Cd2Sn7 (P-43m), start: HSE06 / G0W0@HSE06 with spin-orbit coupling / margin of the class by G0W0: 0.61 eV / inversion energy by G0W0 (negative if inverted): -2.81 eV / lasting inversion energy by G0W0: -0.61 eV
In<sub>2</sub>SnTe (111) (Pmma, #51) / r2SCAN meta-GGA / surface energy: 0.34 J/m²
vanadium monoxide (Pbcm, #57) / r2SCAN+U / computed least direct gap: 1.04 eV
Ti<sub>5</sub>Ga<sub>2</sub>P (I4/mcm, #140) / a learned potential, on a structure that the potential relaxed and DFT didn't / volume by a learned potential, on a structure that it relaxed and DFT didn't: 15.45 Å³ per atom / formation energy by a learned potential, on a structure that it relaxed and DFT didn't: -0.645 eV per atom / energy above rivals by a learned potential, on a structure that it relaxed and DFT didn't: 57 meV per atom